DFT results

compound & space group & system & method & remark & formation energy [eV] \\
\hline
Ta$_{2}$CrRu & #225 & neutral Ru-on-Ta antisite defect, vs. pure elements, 32 atoms/cell & DFT (PBEsol) & - & 1.69 \\
Ag$_{5}$Pb$_{2}$O$_{6}$ & #162 & neutral Ag vacancy (6-fold site), vs. pure elements, 26 atoms/cell & DFT-LDA & doubtful: it includes the strain energy of another functional's geometry & 0.85 \\
Cs$_{2}$Lu$_{2}$Bi$_{2}$S & #139 & neutral Cs vacancy, vs. pure elements, 35 atoms/cell & r2SCAN+SOC & - & 1.67 \\
In$_{4}$Ga$_{2}$P$_{3}$Sb$_{3}$ & #5 & neutral Ga vacancy, vs. pure elements, 24 atoms/cell & r2SCAN+SOC & doubtful: it includes the strain energy of another functional's geometry & 2.69 \\
In4Ga3Sb7 & R3 & neutral Ga vacancy, 28-atom cell, from the pure elements & r2SCAN+D3(BJ) & - & 2.57 \\
CuGa$_{4}$Al & #140 & neutral Cu self-interstitial, vs. pure elements, 24 atoms/cell & r2SCAN meta-GGA & - & 0.48 \\
Y$_{6}$Si$_{2}$PTe$_{3}$ & #12 & neutral Te vacancy (site 1 of 2), vs. pure elements, 36 atoms/cell & r2SCAN meta-GGA & - & 4.24 \\
Hf$_{2}$Se$_{3}$Te & #10 & neutral interstitial Li atom, vs. pure elements, 24 atoms/cell & HSE06+D3(BJ) & doubtful: it includes the strain energy of another functional's geometry & -1.75 \\
W$_{3}$Rh$_{5}$ & #38 & neutral Rh-on-W antisite defect (site 3 of 3), 32-atom simulation cell, Rh-rich chemical potentials & r2SCAN+SOC & doubtful: it includes the strain energy of another functional's geometry & -0.55 \\
MgRuCoGe & #216 & neutral Ge-on-Ru antisite defect, vs. pure elements, 32 atoms/cell & HSE06 hybrid DFT & doubtful: it includes the strain energy of another functional's geometry & 1.99 \\
Ti$_{6}$PtAu & #200 & neutral Au vacancy, vs. pure elements, 32 atoms/cell & PET-OMAD-S (machine-learned potential) & - & 4.08 \\
Zn$_{6}$S$_{5}$Se & #21 & neutral S vacancy (site 2 of 3), vs. pure elements, 24 atoms/cell & MACE-MPA-0 (machine-learned potential) & - & 3.63 \\
InAlPAs & #115 & neutral Al-on-P antisite defect, vs. pure elements, 32 atoms/cell & DFT-LDA & doubtful: it includes the strain energy of another functional's geometry & 2.84 \\
Cs2HgI4 & P21 & neutral I vacancy (site 3 of 4), 28-atom cell, from the pure elements & DFT-LDA & doubtful: it includes the strain energy of another functional's geometry & 2.35 \\
K2YScTe4 & P2/m & neutral K vacancy (site 2 of 2), 32-atom cell, from the pure elements & HSE06 hybrid DFT & doubtful: it includes the strain energy of another functional's geometry & 2.79 \\
ZrWMo$_{2}$S$_{8}$ & #187 & neutral S vacancy (site 4 of 4), vs. pure elements, 36 atoms/cell & HSE06 hybrid DFT & doubtful: it includes the strain energy of another functional's geometry & 2.40 \\
LaNiO$_{6}$At & #149 & neutral interstitial Ar atom, vs. pure elements, 27 atoms/cell & DFT (PBEsol) & doubtful: the cell isn't fully relaxed & 3.15 \\
Ga$_{5}$Al$_{2}$As$_{7}$ & #119 & neutral As vacancy (site 1 of 4), vs. pure elements, 28 atoms/cell & vdW-DF2 & doubtful: it includes the strain energy of another functional's geometry & 1.63 \\
Mg$_{3}$Y$_{3}$CuZnGa & #143 & neutral Y vacancy, vs. pure elements, 27 atoms/cell & PET-OMAD-S (machine-learned potential) & - & 2.62 \\
LiBaP & #194 & neutral P vacancy, vs. pure elements, 24 atoms/cell & optPBE-vdW & - & 4.09 \\
La$_{2}$Pd$_{4}$As$_{3}$P & #115 & neutral Pd vacancy (site 3 of 3), vs. pure elements, 40 atoms/cell & DFT (PBEsol) & - & 1.60 \\
TaMo & #129 & neutral interstitial O atom, 32-atom simulation cell, Ta-rich chemical potentials & DFT (PBEsol) & - & -1.67 \\
CuFeCl$_{3}$Br & #1 & neutral Br vacancy, vs. pure elements, 24 atoms/cell & r2SCAN meta-GGA & doubtful: it includes the strain energy of another functional's geometry & 2.00 \\
Ba2Bi2O2Te3 & C2/m & neutral Te interstitial, 27-atom cell, from the pure elements & HSE06 hybrid DFT & doubtful: it includes the strain energy of another functional's geometry & 1.98 \\